Calculated properties

Calculations on Sn$_{4}$Rh$_{5}$Sr$_{2}$ (Fmmm) with r²SCAN yield a colour CIELAB (L*) of 76, a colour CIELAB (a*) of 2, a colour CIELAB (b*) of 7 and a colour CIELAB (C*) of 7.
With r²SCAN, we obtain for AlMoSc (Imma) a colour CIELAB (L*) of 80, a colour CIELAB (a*) of 0.00, a colour CIELAB (b*) of 3 and a colour CIELAB (C*) of 3.
With r²SCAN, we obtain for MgPt6Al5 (C2/m) a colour CIELAB (L*) of 80, a colour CIELAB (a*) of -2, a colour CIELAB (b*) of 5 and a colour CIELAB (C*) of 5.
Calculations on GaZnCu$_{2}$S$_{4}$ (I$\bar{4}$2m) with r²SCAN yield a colour CIELAB (L*) of 41, a colour CIELAB (a*) of 3, a colour CIELAB (b*) of -13 and a colour CIELAB (C*) of 13.
Calculations on CrV$_{3}$Ta$_{2}$ (R$\bar{3}$m) with r²SCAN yield a colour CIELAB (L*) of 83, a colour CIELAB (a*) of 0.00, a colour CIELAB (b*) of -1 and a colour CIELAB (C*) of 1.
With r²SCAN, we obtain for LaMgIn (P-62m) a colour CIELAB (L*) of 83, a colour CIELAB (a*) of 0.00, a colour CIELAB (b*) of 3 and a colour CIELAB (C*) of 3.
With r²SCAN, we obtain for ScCo3Si7 (R-3c) a colour CIELAB (L*) of 78, a colour CIELAB (a*) of 0.00, a colour CIELAB (b*) of 4 and a colour CIELAB (C*) of 4.
With r²SCAN, we obtain for Sr2Ni3CuSb4 (P-4m2) a colour CIELAB (L*) of 63, a colour CIELAB (a*) of 7, a colour CIELAB (b*) of -5 and a colour CIELAB (C*) of 9.
With r²SCAN, we obtain for In$_{5}$La (Immm) a colour CIELAB (L*) of 90, a colour CIELAB (a*) of 0.00, a colour CIELAB (b*) of 2 and a colour CIELAB (C*) of 2.
With r²SCAN, we obtain for ZnIr$_{5}$Sc$_{6}$ (Immm) a colour CIELAB (L*) of 75, a colour CIELAB (a*) of 6, a colour CIELAB (b*) of 18 and a colour CIELAB (C*) of 19.
Calculations on Bi$_{6}$SnIn$_{2}$Ba$_{3}$ (P$\bar{3}$m1) with r2SCAN+rVV10 yield a colour CIELAB (L*) of 82, a colour CIELAB (a*) of 1, a colour CIELAB (b*) of 2 and a colour CIELAB (C*) of 3.
Calculations on InMgCa (P6$_{3}$/mmc) with r²SCAN yield a colour CIELAB (L*) of 82, a colour CIELAB (a*) of 1, a colour CIELAB (b*) of 13 and a colour CIELAB (C*) of 13.